Crystal, Space group, Theory, Result
Mn3Sn, Pmmn, r2SCAN meta-GGA, ρλ product along the least favorable axis 28.1 ×10⁻¹⁶ Ω m²; degree of spin polarization of the current -37 %
Co2La3Mg3, C2/m, r2SCAN meta-GGA, ρλ product along the least favorable axis 46.1 ×10⁻¹⁶ Ω m²
BiC2SnTi4, P-6m2, r2SCAN meta-GGA, ρλ product along the least favorable axis 59.5 ×10⁻¹⁶ Ω m²
ThSi2-type PuSi2, -, r2SCAN meta-GGA, ρλ product along the least favorable axis 54.4 ×10⁻¹⁶ Ω m²
Pt4Ti2Zn3, C2/m, r2SCAN meta-GGA, ρλ product along the least favorable axis 33.2 ×10⁻¹⁶ Ω m²
ScMg2Au6, C2/c, r2SCAN meta-GGA, ρλ product along the least favorable axis 22.8 ×10⁻¹⁶ Ω m²
AuLa2, C2/m, r2SCAN meta-GGA, ρλ product along the least favorable axis 25.2 ×10⁻¹⁶ Ω m²
CaGa4Mg, P-6m2, r2SCAN meta-GGA, ρλ product along the least favorable axis 50.3 ×10⁻¹⁶ Ω m²
Am3BiO3, C2/m, r2SCAN meta-GGA, ρλ product along the least favorable axis 112 ×10⁻¹⁶ Ω m²; degree of spin polarization of the current -57 %
Ag3SrZn, P6_3/mmc, r2SCAN meta-GGA, ρλ product along the least favorable axis 17.7 ×10⁻¹⁶ Ω m²
La4Ir2S, C2/m, r2SCAN meta-GGA, ρλ product along the least favorable axis 88.3 ×10⁻¹⁶ Ω m²
Al8CaFe4, I4/mmm, r2SCAN meta-GGA, ρλ product along the least favorable axis 23.4 ×10⁻¹⁶ Ω m²; degree of spin polarization of the current 9 %